Computed values

PBE run on Ni3FeTmB4 [Pmn21] finished: cell volume per atom = 10 A^3/atom